Computed values

Q: What does r2SCAN+rVV10 give for the etch step (*O)SiF(CH3)2 + HCl(g) → *OH + SiClF(CH3)2(g) (HCl breaking the last Si-O back bond) on α-cristobalite SiO2(101) with 4.9 single silanols per nm² (1.63 nm² cell)?
A: The highest occupied level of the slab (before the step, relative to vacuum) is -7.69 eV, the lowest unoccupied level of the slab (before the step, relative to vacuum) is -1.24 eV and the change in the cell's outward dipole (at the transition state, from the surface before the step) is -0.35 e Å.

Q: What does r2SCAN+rVV10 give for the etch step (*Ge)2(*GeH)GeF + F2(g) → (*Ge)(*GeH)GeF2 + *GeF (F2 breaking the Ge-Ge back bond) on Ge(100)-2×1 with the dangling bond of every dimer atom saturated by one H (in-plane cell area of 1.28 nm²) (remark: its k-points omit Γ, so the gap may be too wide)?
A: The highest occupied level of the slab (before the step, relative to vacuum) is -5.22 eV, the lowest unoccupied level of the slab (before the step, relative to vacuum) is -3.83 eV, the highest occupied level of the slab (after the step, with any gaseous product gone, relative to vacuum) is -5.59 eV and the lowest unoccupied level of the slab (after the step, with any gaseous product gone, relative to vacuum) is -4.16 eV.

Task: estimate the r2SCAN+rVV10 result for the etch step (*N)TiF3 + HCl(g) → *NH + TiClF3(g) (HCl breaking the last Ti-N back bond; once the site has reacted with 2 HF; Ti in place of the reacting Si atom; the site also has a dative bond to *NH; the site also has a dative bond to *NH2) on (0001) surface of β-Si3N4 terminated by NH2 (6.0 nm⁻²) and NH (6.0 nm⁻²) (in-plane cell area of 1.50 nm²) (remark: the reference surface relaxed to a lower form).
Answer: highest occupied level of the slab (after the step, with any gaseous product gone, relative to vacuum) -4.25 eV, lowest unoccupied level of the slab (after the step, with any gaseous product gone, relative to vacuum) -0.56 eV and change in the cell's outward dipole (after the step, with any gaseous product gone, from the surface before the step) 0.47 e Å